DFT results

Calculations on WMo2Ni2 (I4mm) (-0.8% uniaxial strain along [001]) with EAM (force field) (remark: doubtful: it relaxed to a cell whose proportions differ from the given one's by over 8%) yield an energy relative to the unstrained cell of 0.496 meV/atom and a uniaxial stress, positive in tension of -1.411 GPa. Calculations on Hg3Be3SeTe5 (#156) (uniaxially strained by -1% along [0001]) with PET-OMAD-S (machine-learned potential) yield an energy relative to the unstrained cell of 0.697 meV/atom and a uniaxial stress, positive in tension of -0.866 GPa. With PBEsol, we obtain for CuGaSnSe4 (I-4) (+2% biaxial strain in the (001) plane, other dimensions held) an energy relative to the unstrained cell of 4.387 meV/atom and a mean in-plane stress, positive in tension of 1.479 GPa. Calculations on ordered PbS0.25Se0.5Te0.25 (#22) (ε_biax = +3% in the (110) plane) with r²SCAN yield an energy relative to the unstrained cell of 14.82 meV/atom and a mean in-plane stress, positive in tension of 2.521 GPa. With PBEsol, we obtain for Ta2Nb2SiC2 (R3m) (+2.4% biaxial strain in the (0001) plane, other dimensions held) (remark: doubtful) an energy relative to the unstrained cell of 23.10 meV/atom. Calculations on Cu4RbFr3 (#47) (ε_biax = -1% in the (001) plane) with r²SCAN+rVV10+SOC yield an energy relative to the unstrained cell of 0.629 meV/atom and a mean in-plane stress, positive in tension of -0.271 GPa. With r²SCAN, we obtain for SnSb2O6 (C2/c) (-0.8% biaxial strain in the (001) plane) an energy relative to the unstrained cell of 1.424 meV/atom and a mean in-plane stress, positive in tension of -1.964 GPa. Calculations on RhCo3Ni2 (Amm2) (+1.2% biaxial strain in the (001) plane) with MACE-MPA-0 (machine-learned potential) yield an energy relative to the unstrained cell of 3.740 meV/atom and a mean in-plane stress, positive in tension of 4.219 GPa.